Compound & Space group & Case & Functional & Remark & Result \\
\hline
Pd7NiY2P4 & C2/m & far configuration & r2SCAN+SOC & doubtful: it includes the strain energy of another functional's geometry & pair interaction energy (negative = attractive) -0.076 eV \\
FePtCu2 & I-4m2 & (100) surface, 5.5 Å film & SevenNet-0 (machine-learned potential) & - & surface formation energy 1.66 J/m2 \\
Cd4MgS3TeSe & Pm & - & GLLB-SC & - & mh* (harmonic average over directions) 0.416 m_0 \\
(100)-oriented SnCdRb2Te4 surface & I-42m & 13.1 Å thick film & HSE06 & - & ionization energy 5.80 eV \\
Al6AsSb5 & C2 & Sn substituting for Sb (site 2 of 3), 1 in 20 & revTPSS & doubtful: it includes the strain energy of another functional's geometry & energy of substitution 1.13 eV \\
Al2Co3Ta & P4/mmm & - & MACE-MPA-0 (machine-learned potential) & - & mean atomic volume 12.5 Å3/atom \\
(110)-oriented InRu3Nb2 surface & P4/mmm & 6.7 Å thick film & vdW-DF-cx & doubtful: it includes the strain energy of another functional's geometry & surface formation energy 2.26 J/m2 \\
NiCo2W & P4/mmm & - & BEEF-vdW & - & density of states within about 0.4 eV of the Fermi energy 0.860 states/eV per atom \\